Calculated properties

Calculations on the GaSb(110) (F-43m)/MgO(100) (Fm-3m) interface with r2SCAN+rVV10 yield a separation work of 0.27 J m⁻², a minimum atom–atom distance between film and substrate of 3.26 Å and an interfacial dipole shift of 0.10 eV.

With a dielectric-dependent hybrid with spin–orbit coupling, we obtain for the LaGaO<sub>3</sub>/SrGeO<sub>3</sub> heterojunction (substrate: SrGeO<sub>3</sub>(001)) a valence band lineup (LaGaO<sub>3</sub> measured from SrGeO<sub>3</sub>) of 0.157 eV, a computed band gap E<sub>g</sub> of LaGaO<sub>3</sub> of 5.434 eV and a computed band gap E<sub>g</sub> of SrGeO<sub>3</sub> of 2.571 eV.

With r2SCAN+rVV10, we obtain for the AuSn(0001) (P6<sub>3</sub>/mmc)/Ga<sub>2</sub>O<sub>3</sub>(0001) (R-3c) interface a minimum atom–atom distance between film and substrate of 2.28 Å.

With r²SCAN, we obtain for crystalline CdPt on top of a-HfSiO<sub>4</sub>, with 2 interfacial O atoms per nm² (remark: a learned potential made the glass; this method failed its lab check) an EWF of 5.181 eV.

Calculations on amorphous La0.5Ta0.5O1.22N0.52 on 4H-SiC with r²SCAN (remark: a learned potential made the glass) yield a volumetric mass density of the gate dielectric of 7.178 g/cm3 and a relative permittivity of the insulating film at optical frequencies of 4.881.

Calculations on I4/mmm In(101) on P4/nmm LaCuOSe(100) with r2SCAN+rVV10 with HSE06 band edges (remark: this method failed a lab check: a barrier's change between two metals on one substrate) yield a Schottky barrier Φ<sub>n</sub> of 1.50 eV and a Schottky barrier Φ<sub>p</sub> of 1.13 eV.

Calculations on the Ni(111)/WO<sub>3</sub>(001) (monoclinic tungsten trioxide type) interface with r2SCAN+rVV10 with HSE06 band edges yield a Schottky barrier Φ<sub>n</sub> of 0.21 eV.

Calculations on amorphous Ga0.9Al0.1O1.5 on Si with r²SCAN (remark: a learned potential made the glass; this method failed its lab check) yield a volumetric mass density of the gate dielectric of 4.741 g/cm3 and a relative permittivity of the insulating film at optical frequencies of 3.278.

Calculations on crystalline Pt<sub>3</sub>Mo on top of a-HfO<sub>2</sub>, with 7 interfacial O atoms per nm² with r²SCAN (remark: a learned potential made the glass; this method failed its lab check) yield an EWF of 5.753 eV.

With r2SCAN+rVV10, we obtain for the VB(010) (Cmcm)/ZnGa<sub>2</sub>O<sub>4</sub>(100) (Fd-3m) interface a minimum atom–atom distance between film and substrate of 1.71 Å and an interfacial dipole shift of -2.30 eV.

Calculations on the Hf(0001)/Bi<sub>2</sub>O<sub>3</sub>(010) (bismite type) interface with r2SCAN+rVV10 with HSE06 band edges (remark: the interface didn't stay intact) yield a Schottky barrier Φ<sub>n</sub> of 0.84 eV.

With r2SCAN with hybrid band edges, we obtain for an a-Zr<sub>0.8</sub>Si<sub>0.2</sub>O<sub>2</sub> gate dielectric on GaN (remark: a learned potential made the glass) a hole tunneling barrier of 1.176 eV.

With r2SCAN+rVV10 with HSE06 band edges, we obtain for Pm-3m SrHg(110) on R-3m BaSiF6(11-20) (remark: this method failed a lab check: a barrier's change between two metals on one substrate) a Schottky barrier Φ<sub>n</sub> of 2.36 eV and a Schottky barrier Φ<sub>p</sub> of 7.95 eV.

Calculations on the GaAs<sub>1−x</sub>Sb<sub>x</sub> (x = 0.8125)/In<sub>0.625</sub>Al<sub>0.375</sub>As<sub>0.75</sub>Sb<sub>0.25</sub> heterojunction (substrate: GaSb(001)) with HSE06 with spin–orbit coupling yield a conduction band lineup (In<sub>0.625</sub>Al<sub>0.375</sub>As<sub>0.75</sub>Sb<sub>0.25</sub> measured from GaAs<sub>0.1875</sub>Sb<sub>0.8125</sub>) of -0.111 eV, a valence band lineup (GaAs<sub>0.1875</sub>Sb<sub>0.8125</sub> measured from In<sub>0.625</sub>Al<sub>0.375</sub>As<sub>0.75</sub>Sb<sub>0.25</sub>) of 0.416 eV, a computed band gap E<sub>g</sub> of GaAs<sub>0.1875</sub>Sb<sub>0.8125</sub> of 0.371 eV and a computed band gap E<sub>g</sub> of In<sub>0.625</sub>Al<sub>0.375</sub>As<sub>0.75</sub>Sb<sub>0.25</sub> of 0.676 eV.

With r²SCAN, we obtain for the RuAl/CdS(10-10) interface an interface energy per unit area of 0.85 J m⁻².

With r2SCAN+rVV10 with HSE06 band edges, we obtain for Ag<sub>2</sub>SeO<sub>4</sub>(111) (Fddd)/CaIn<sub>2</sub>P<sub>2</sub>(0001) (P6<sub>3</sub>/mmc) a valence band lineup (Ag<sub>2</sub>SeO<sub>4</sub> measured from CaIn<sub>2</sub>P<sub>2</sub>) of -1.97 eV and a conduction band lineup (Ag<sub>2</sub>SeO<sub>4</sub> measured from CaIn<sub>2</sub>P<sub>2</sub>) of -1.08 eV.

Calculations on the Ti<sub>2</sub>AlN(0001) (P6<sub>3</sub>/mmc)/Mo(111) (Im-3m) interface with r2SCAN+rVV10 yield a separation work of 4.38 J m⁻², a minimum atom–atom distance between film and substrate of 2.42 Å and a Φ(Ti<sub>2</sub>AlN) − Φ(Mo) of 0.88 eV.

With r2SCAN+rVV10 with HSE06 band edges, we obtain for WTeSe on WS2 (remark: this method failed a lab check: barrier for holes) a valence band lineup (WS<sub>2</sub> measured from WTeSe) of -0.451 eV.

Calculations on the LaTe(100) (Fm-3m)/ScN(100) (Fm-3m) contact with r2SCAN+rVV10 with HSE06 band edges (remark: this method failed a lab check: a barrier's change between two metals on one substrate) yield a Schottky barrier Φ<sub>n</sub> of -0.17 eV and a Schottky barrier Φ<sub>p</sub> of 1.09 eV.

With r2SCAN with HSE06 band edges, we obtain for Mg3Nb on amorphous Al2O3 (remark: a learned potential made the glass; doubtful) a Schottky barrier Φ<sub>p</sub> of 4.892 eV.

With r2SCAN with HSE06 band edges, we obtain for largely disordered AlPt on amorphous HfSiO4 with 2 O/nm² between them (remark: a learned potential made the glass; doubtful) a Schottky barrier Φ<sub>p</sub> of 4.165 eV.

Calculations on Ba0.5Ca0.5Hf0.75Sn0.25O3/Ba0.5Pb0.5ZrO3 on SrHfO3(001) with a dielectric-dependent hybrid with spin–orbit coupling (remark: this method failed a lab check: barrier for electrons) yield a conduction band lineup (Ba<sub>0.5</sub>Pb<sub>0.5</sub>ZrO<sub>3</sub> measured from Ba<sub>0.5</sub>Ca<sub>0.5</sub>Hf<sub>0.75</sub>Sn<sub>0.25</sub>O<sub>3</sub>) of -1.092 eV.

With r²SCAN, we obtain for the PdGa/3C-SiC(100) interface an interface energy per unit area of 1.98 J m⁻².

Calculations on the Cr(110) (Im-3m)/In<sub>2</sub>O<sub>3</sub>(110) (Ia-3) contact with r2SCAN+rVV10 with HSE06 band edges (remark: this method failed a lab check: a barrier's change between two metals on one substrate) yield a Schottky barrier Φ<sub>n</sub> of -0.41 eV and a Schottky barrier Φ<sub>p</sub> of 3.01 eV.